Computed values

- W2B3 in Imm2, (013) surface: DFT (r2SCAN) E_surf 2.39 J m⁻²
- LaNb7O12 in P21/c: derived from G0W0 from HSE06 one-shot GW bandgap correction ΔEg on top of HSE06 -0.04 eV
- rhombohedral BiAl(BO3)2 in R-3: r2SCAN, harmonic lowest Γ-point optical phonon frequency (r2SCAN, negative if imaginary) 120 cm⁻¹, r2SCAN wavenumber of the highest optical mode at Γ excluding the non-analytical term 1264 cm⁻¹, lowest r2SCAN phonon frequency at zone-boundary points q = G/2 (negative if imaginary) 61 cm⁻¹, frequency of the leading phonon instability in r²SCAN (negative, 0 if no mode is unstable) 0 cm⁻¹, highest r2SCAN phonon frequency 1387 cm⁻¹, phonon DOS centroid (r2SCAN) 538 cm⁻¹
- LuPdGa in P-62m: DFT (r2SCAN) bulk elastic modulus 114 GPa
- cubic SiP4Se8 in F-43m: diffusion Monte Carlo on cohesion (with LDA's fixed nodes) DMC cohesive energy 2.88 eV per atom
- hexagonal LiScO2 in P63/mmc: DFT (r2SCAN) heat of formation -3.00 eV per atom
- alpha-Co2Si: DFT (r2SCAN) ρ 7.74 g/cm^3, energy above the lowest-energy combination of other phases 4 meV/atom, E_coh 5.02 eV per atom, total density of states (TDOS) at EF 0.47 per eV per atom; vs experimental value: density 7.46 g/cm³ (X-ray)
- Fe5Co6Si in Immm: PBEsol+DMFT at 600 K with a fixed double counting, paramagnetic gap in the paramagnetic DMFT spectral function 0.0 eV, max. local √⟨m_z²⟩ (DMFT) 2.72 μB, largest long-lived local moment along one axis in paramagnetic DMFT 2.49 μB
- orthorhombic MnPd3Cu4 in Immm: PBEsol+DMFT at 600 K with a fixed double counting magnetic-ion PDOS normalized to the total DOS at the poorer DMFT gap edge (0 when the gap is absent or determined by a wide band) 0.00 %, average long-lived magnetic moment of the Mn atoms from DMFT 4.02 μB
- Ca2Al2O5 in Ima2: r2SCAN+rVV10 bulk elastic modulus 159 GPa
- cubic In3GaBi4 in P-43m: r2SCAN+rVV10 bulk elastic modulus 23 GPa
- B20 CoSi in P213: the RPA on the volume (on r2SCAN's orbitals) RPA equilibrium volume 10.98 Å3/atom
- tetragonal Tl2SnSe5 in I4/mcm: r2SCAN+rVV10 total magnetic moment per atom 0.00 Bohr magnetons per atom
- (023)-oriented orthorhombic MgZr2O5 surface in Cmcm: DFT (r2SCAN) E_surf 1.07 J m⁻²
- (130)-oriented orthorhombic Ti3Bi surface in Cmcm: DFT (r2SCAN) E_surf 1.04 J m⁻²
- orthorhombic Gd2CoSn4 in Pnma: DFT (r2SCAN) elastic shear modulus 42 GPa, Young's modulus E 107 GPa
- orthorhombic Cs4AsH in Pmmm: hybrid DFT (HSE06) heat of formation 0.07 eV per atom
- orthorhombic NdNiGe2 in Cmcm: DFT (r2SCAN) elastic shear modulus 55 GPa, Young's modulus E 140 GPa
- Ga3AlSe4 in P63mc: hybrid DFT (HSE06) theoretical bandgap energy 1.83 eV
- rhombohedral KErSe2 in R-3m: DFT (r2SCAN) electronic contribution to the dielectric constant from r2SCAN 5.02
- (01-1)-oriented triclinic C14H12N4S2F2 surface in P-1: r2SCAN+rVV10 E_surf 0.12 J m⁻²
- (110)-oriented orthorhombic Th2RuSi3 surface in Imm2: DFT (r2SCAN) E_surf 1.39 J m⁻²
- tetragonal Fe7Ge in P4/mmm: DFT (r2SCAN) total magnetic moment per atom 2.28 Bohr magnetons per atom
- orthorhombic Nb2Mn9Ge8 in Pnma: DFT (r2SCAN) (remark: the magnetic order is undecided) maximum atomic magnetic moment μ_max 3.58 μB, saturation magnetic polarisation Js 0.00 T, Fermi-level spin polarization magnitude 0.00 %, energy advantage of parallel spin alignment over the best alternative arrangement -3.7 meV per magnetic atom